{"formula": "Na₃Ag₂AuC₆ (sodium silver gold carbide)", "sg": "C2/m, no. 12", "xc": "vdW-DF2", "mean electron mass [m_e]": 0.37}
{"formula": "IrPd3Al4", "sg": "P4/mmm", "xc": "MACE-MPA-0 (machine-learned potential)", "energy of formation [eV/atom]": -0.9}
{"formula": "Si₇C", "sg": "Pmm2, no. 25", "case": "uniaxial strain ∥ [100]: -1.6%", "xc": "HSE", "energy relative to the unstrained cell [meV/atom]": 2.201, "uniaxial stress, positive in tension [GPa]": -2.126}
{"formula": "MgCdSc8Zr2", "sg": "I4/mmm", "case": "+1.6% biaxial strain in the (110) plane", "xc": "HSE", "volume [Å³/atom]": 25}
{"formula": "Sr-Pt-Zn compound SrPtZn", "sg": "P6₃/mmc, no. 194", "xc": "HSE", "energy of formation [eV/atom]": -0.7}
{"formula": "Ba2SrRuS6", "sg": "R-3", "xc": "HSE", "remark": "not the ground state", "density of states within about 0.2 eV of the Fermi level [states/eV per atom]": 0.279, "spin polarisation near the Fermi level [%]": -99.23, "largest spin moment on one atom [μB]": 1.856}
{"formula": "tetragonal strontium hafnate", "case": "+0.75% isotropic strain within the (110) plane", "xc": "r²SCAN", "remark": "without LO-TO splitting", "top optical phonon [cm-1]": 817}
{"formula": "V3C4", "sg": "Immm", "xc": "r²SCAN+D3(BJ)-ATM", "volume [Å³/atom]": 8}
{"formula": "barium digermanate", "sg": "C2/c, no. 15", "xc": "GGA-PBEsol", "remark": "without LO-TO splitting", "top optical phonon [cm-1]": 793}
{"formula": "NaLi₂VS₂Se₂", "sg": "Cmm2, no. 35", "xc": "DD-RSH-CAM", "calculated band gap [eV]": 4.6}
{"formula": "Li₂InO₂F", "sg": "P-3m1, no. 164", "xc": "GGA-PBEsol", "static permittivity": 22}
{"formula": "Pb₃Sn₂SeTe₄", "sg": "I4mm, no. 107", "case": "at a pressure of 6 GPa", "xc": "r²SCAN", "remark": "without LO-TO splitting", "top optical phonon [cm-1]": 137}
{"formula": "Zn₂PbSeS₃", "sg": "Cm, no. 8", "xc": "evGW@r²SCAN", "calculated band gap [eV]": 1.7}
{"formula": "Hf3InB", "sg": "Pm-3m", "xc": "WC", "density of states within about 0.2 eV of the Fermi level [states/eV per atom]": 0.501}
{"formula": "HgSb₂Se₂Cl₂", "sg": "C2/m, no. 12", "case": "+1.6% isotropic strain within the (001) plane", "xc": "r²SCAN", "longest distance from Se to its first shell of neighbours [Å]": 2.801, "strain normal to the (001) plane [%]": -1.576}
{"formula": "TaCu", "sg": "P-6m2", "xc": "MACE-MPA-0 (machine-learned potential)", "energy of formation [eV/atom]": 0.3}
{"formula": "strontium superoxide", "sg": "C2/c, no. 15", "xc": "GGA-PBEsol", "density of states within about 0.2 eV of the Fermi level [states/eV per atom]": 1.055}
{"formula": "BeZnGe₂As₄", "sg": "I-4, no. 82", "xc": "r²SCAN", "lowest optical phonon at the zone centre (negative if imaginary) [cm⁻¹]": 90.53}
{"formula": "Ti-Mo-Ru compound TiMo₂Ru", "sg": "F-43m, no. 216", "case": "at a pressure of 9 GPa", "xc": "r²SCAN", "remark": "without LO-TO splitting", "top optical phonon [cm-1]": 265}
{"formula": "InGaS2Te", "sg": "Cc", "xc": "GGA-PBEsol", "volume [Å³/atom]": 28}
{"formula": "calcium metagermanate perovskite", "sg": "Pnma, no. 62", "case": "-2.25% isotropic strain within the (100) plane", "xc": "HISS", "calculated smallest direct gap [eV]": 5.381}
{"formula": "rutile hafnium oxide", "sg": "P4₂/mnm, no. 136", "xc": "GGA-PBEsol", "highest zone-centre vibration of the computed cell [cm⁻¹]": 798.7}
{"formula": "Ca-Ag-In compound Ca₂AgIn", "sg": "Fm-3m, no. 225", "xc": "r²SCAN+SOC", "density of states within about 0.2 eV of the Fermi level [states/eV per atom]": 0.609, "mean Fermi velocity [10⁵ m/s]": 6.513}
{"formula": "Y-Zn-Al compound YZn₂Al₂", "sg": "I4/mmm, no. 139", "xc": "HSE", "elastic constant C33 [GPa]": 145.2, "elastic constant C44 [GPa]": 65.31, "Poisson's ratio (Hill average)": 0.215, "longitudinal speed of sound in a polycrystal [km/s]": 5.729, "transverse speed of sound in a polycrystal [km/s]": 3.450, "elastic Debye temperature [K]": 429.6}